Crystal & Space group & Case & Theory & Remark & Result \\
\hline
Hf2TiCN2 & P3m1 & neutral N vacancy (next to 6 Hf), 24-atom cell & DFT-PBE & - & near-Fermi-level density of states (DOS, window half-width ≈ 0.4 eV) 0.317 states/eV per atom \\
Ta2TiC3 & P-3m1 & neutral C vacancy (next to 6 Ta), 24-atom cell & DFT-PBE & - & near-Fermi-level density of states (DOS, window half-width ≈ 0.4 eV) 0.333 states/eV per atom \\
NbWS3Te & P3m1, no. 156 & at a (0001) biaxial strain of +0.8%, indices referred to the ordered structure's axes & DFT (LDA) & doubtful & near-Fermi-level density of states (DOS, window half-width ≈ 0.4 eV) 0.418 states/eV per atom \\
Ta2NbCN2 & Amm2, no. 38 & - & DFT (LDA) & - & near-Fermi-level density of states (DOS, window half-width ≈ 0.4 eV) 0.235 states/eV per atom \\
PtPd2NiGe4 & Pm, no. 6 & - & WC & - & near-Fermi-level density of states (DOS, window half-width ≈ 0.4 eV) 0.324 states/eV per atom \\
AuBe5-type ZrNi5 & - & V_Ni^{0} (16-fold site), cell size N_atoms = 24 & DFT-PBE & doubtful & near-Fermi-level density of states (DOS, window half-width ≈ 0.4 eV) 1.134 states/eV per atom; spin polarisation near the Fermi level -5.61 % \\
Fe7Co & Im-3m, no. 229 & Fe_Co^{0}, cell size N_atoms = 32 & DFT-PBEsol & - & near-Fermi-level density of states (DOS, window half-width ≈ 0.4 eV) 0.805 states/eV per atom; spin polarisation near the Fermi level 13.40 %; net spin magnetization integrated over the cell 74 Bohr magnetons; maximum site-projected spin moment 2.445 Bohr magnetons \\
AlVC2 & P3m1, no. 156 & at a (0001) biaxial strain of +2%, indices referred to the ordered structure's axes & DFT-PBE & - & near-Fermi-level density of states (DOS, window half-width ≈ 0.4 eV) 0.351 states/eV per atom \\
TaNbAsP & Cm, no. 8 & Zr_Nb (next to 2 As and 4 P), doped with 25% zirconium, biaxially strained by -0.75% in the ordered crystal's own (010) plane & DFT-PBE & doubtful & near-Fermi-level density of states (DOS, window half-width ≈ 0.4 eV) 0.330 states/eV per atom \\
Pt2CuAl & P4/mmm, no. 123 & - & DFT (r2SCAN) & - & near-Fermi-level density of states (DOS, window half-width ≈ 0.4 eV) 0.207 states/eV per atom \\
Sr3LaSi8 & R32, no. 155 & - & DFT-PBE & doubtful & near-Fermi-level density of states (DOS, window half-width ≈ 0.4 eV) 0.358 states/eV per atom \\
AuAg9InBi & Amm2, no. 38 & - & DFT (r2SCAN) & - & near-Fermi-level density of states (DOS, window half-width ≈ 0.4 eV) 0.270 states/eV per atom \\
HfZr2TiN4 & P2/m, no. 10 & Pb_Zr (site 2 of 2), sublattice concentration 1/8 & DFT (r2SCAN) & - & near-Fermi-level density of states (DOS, window half-width ≈ 0.4 eV) 0.339 states/eV per atom \\
HfTa4C5 & Immm, no. 71 & V_Ta^{0} (site 2 of 2), cell size N_atoms = 30 & DFT (r2SCAN) & - & near-Fermi-level density of states (DOS, window half-width ≈ 0.4 eV) 0.252 states/eV per atom \\
TaNb2VC3 & R3m, no. 160 & - & DFT-PBEsol & - & near-Fermi-level density of states (DOS, window half-width ≈ 0.4 eV) 0.434 states/eV per atom \\
HfZr2CN2 & P3m1, no. 156 & - & DFT-PBEsol & - & near-Fermi-level density of states (DOS, window half-width ≈ 0.4 eV) 0.291 states/eV per atom \\
rock-salt TiN & Fm-3m & - & DFT-PBEsol & - & near-Fermi-level density of states (DOS, window half-width ≈ 0.4 eV) 0.415 states/eV per atom \\
Pt5Ga3 & Cmmm & neutral Pt vacancy (next to 6 Ga and 6 Pt), 32-atom cell & DFT (r2SCAN) & - & near-Fermi-level density of states (DOS, window half-width ≈ 0.4 eV) 0.306 states/eV per atom \\
Co4Cu3 & P3m1 & - & WC & - & near-Fermi-level density of states (DOS, window half-width ≈ 0.4 eV) 0.789 states/eV per atom; spin polarisation near the Fermi level -49.79 %; maximum site-projected spin moment 1.594 Bohr magnetons \\
TaNbW2Se8 & Pmm2, no. 25 & - & GFN1-xTB (tight binding) & - & near-Fermi-level density of states (DOS, window half-width ≈ 0.4 eV) 0.467 states/eV per atom \\
Ag3Au3Sn2 & P-6m2 & In substituting for Sn (site 2 of 2), 1 in 6 & DFT (r2SCAN) & doubtful & near-Fermi-level density of states (DOS, window half-width ≈ 0.4 eV) 0.260 states/eV per atom \\
ScRh3B & Pm-3m & - & DFT (LDA) & - & near-Fermi-level density of states (DOS, window half-width ≈ 0.4 eV) 0.545 states/eV per atom \\
NbMoAl6 & P4/mmm, no. 123 & O_i^{0}, cell size N_atoms = 32 & PBEsol+U & doubtful & near-Fermi-level density of states (DOS, window half-width ≈ 0.4 eV) 0.341 states/eV per atom \\
epsilon-TiH2 & I4/mmm, no. 139 & O_H, x_O = 12.5% & DFT (LDA) & - & near-Fermi-level density of states (DOS, window half-width ≈ 0.4 eV) 0.326 states/eV per atom \\
Ti2MoWS8 & Pm, no. 6 & - & r²SCAN+rVV10 & - & near-Fermi-level density of states (DOS, window half-width ≈ 0.4 eV) 0.279 states/eV per atom \\
RbCd4As3 & C2/m, no. 12 & - & r²SCAN+D3(BJ) & - & near-Fermi-level density of states (DOS, window half-width ≈ 0.4 eV) 0.042 states/eV per atom \\
Si7C4Ge3 & Imm2, no. 44 & N_C (site 1 of 2), x_N = 12.5% & DFT-PBE & - & near-Fermi-level density of states (DOS, window half-width ≈ 0.4 eV) 0.143 states/eV per atom \\
SnPtSSe3 & P3m1, no. 156 & Bi_S, sublattice concentration 1/4 & r²SCAN+rVV10 & doubtful & near-Fermi-level density of states (DOS, window half-width ≈ 0.4 eV) 0.195 states/eV per atom \\
NiCo2S4 & I41/amd, no. 141 & Si_Co, sublattice concentration 1/8 & DFT-PBE & - & near-Fermi-level density of states (DOS, window half-width ≈ 0.4 eV) 0.575 states/eV per atom \\
LaRhGe3 & Fmm2, no. 42 & V_Ge^{0} (5-fold site), +1.2% biaxial epitaxial strain on (110) (ordered-phase indexing), 25-atom simulation cell & optB88-vdW & - & near-Fermi-level density of states (DOS, window half-width ≈ 0.4 eV) 0.341 states/eV per atom \\
Nb8Ni2SnSi & P422, no. 89 & - & LAK & - & near-Fermi-level density of states (DOS, window half-width ≈ 0.4 eV) 0.743 states/eV per atom \\
WMo2C3 & P-6m2, no. 187 & H_i^{0}, cell size N_atoms = 24 & DFT (r2SCAN) & - & near-Fermi-level density of states (DOS, window half-width ≈ 0.4 eV) 0.152 states/eV per atom \\